First-principles data

crystal  space group  case  functional  result
NbSrS$_{3}$  Pm$\bar{3}$m  -  HSE06  density of states within about 0.2 eV of the Fermi level 0.230 states/eV per atom
Ru$_{4}$HfGe$_{3}$  Pmmm  -  r2SCAN  density of states within about 0.2 eV of the Fermi level 0.188 states/eV per atom
TaS$_{2}$  -  2D sheet  LDA  density of states within about 0.2 eV of the Fermi level 0.508 states/eV per atom
Al$_{2}$CuPt$_{3}$  P3m1  -  PBEsol  density of states within about 0.2 eV of the Fermi level 0.439 states/eV per atom; shear modulus (Hill average) 59.37 GPa; Young's modulus (Hill average) 161.3 GPa; elastic constant C11 256.6 GPa; elastic constant C12 154.8 GPa; elastic constant C13 137.1 GPa